[LDA] Mg2CoRhSi (space group Pmc21): calculated VBM–CBM gap = 0.00 eV
[r²SCAN] Y2AsSb, (11-20) film, about 8 Å thick (on the ordered crystal's own axes): VBM depth below vacuum = 3.99 eV
[MACE-MPA-0 (machine-learned potential)] CaPt₂In₇ (space group I4/mmm, #139), neutral indium vacancy defect (Vac_{In}) (12-fold site), vs. pure elements, 30 atoms/cell: energy of formation = 1.00 eV
[GFN1-xTB (tight binding)] Ge₅Si₂C (space group Cmm2, #35), neutral germanium-on-carbon antisite (Ge_{C}), supercell of 32 atoms: density of states within about 0.4 eV of the Fermi energy = 0.136 states/eV per atom
[rVV10] Ga4S3Te3 (space group Cm), sheet, 2 layers: cleaving energy = 0.28 J/m^2
[HSE12s] Sr₂CaAg₂Al₇ (space group C2/m, #12), neutral aluminum vacancy defect (Vac_{Al}) (site 1 of 3), supercell of 36 atoms: density of states within about 0.4 eV of the Fermi energy = 0.378 states/eV per atom
[r²SCAN] Mg2Au4AgZn (space group P4/mmm), neutral N interstitial, 32-atom cell: density of states within about 0.4 eV of the Fermi energy = 0.248 states/eV per atom
[GGA-PBEsol] MgAg₈In₂ (100) (space group C2/m, #12), 14.3 Å thick: density of states within about 0.2 eV of the Fermi energy = 0.347 states/eV per atom
[MACE-MPA-0 (machine-learned potential)] NaIn2BiI6 (space group R3): arithmetic mean of the Voigt and Reuss shear moduli = 2.78 GPa, E_Hill = 7.66 GPa, elastic stiffness c11 = 16.00 GPa, elastic stiffness c12 = 11.53 GPa, elastic stiffness c13 = 8.39 GPa, elastic stiffness c33 = 10.90 GPa
[HISS] alpha-SnO, iron at the tin position (Fe_{Sn}), 1 out of 16: total magnetic moment per cell = 4 Bohr magnetons, largest atomic spin magnetic moment = 3.543 Bohr magnetons
[mBEEF] CdHg₄SeTe₄ (100) (space group Imm2, #44), 9.1 Å thick: CBM depth below vacuum = 4.65 eV
[BEEF-vdW] Fr₂PdF₄ (space group P4/mmm, #123), aluminum at the palladium position (Al_{Pd}), 1 out of 4 (remark: doubtful: a missing or small moment may come from starting with too little spin, or none): total magnetic moment per cell = 0.001 Bohr magnetons, largest atomic spin magnetic moment = 0.001 Bohr magnetons